When a (11-20)-oriented surface of anti-CdCl2-type Y2C (7.1 Å thin film) is calculated with r²SCAN, the surface energy γ is 1.35 J/m2.
We ran PET-OMat-S (machine-learned potential) on a (100)-oriented surface of PtCu2 in I4/mmm (4.1 Å thin film) and found that its surface energy γ is 1.85 J/m2.
When the (110) surface of CoAgAl2 in P4/mmm (8.1 Å film) is calculated with GGA-PBEsol, the surface energy γ is 1.61 J/m2.
We ran MACE-MPA-0 (machine-learned potential) on a (100)-oriented surface of LuNi2B2C in I4/mmm (3.5 Å thin film) and found that its surface energy γ is 2.02 J/m2.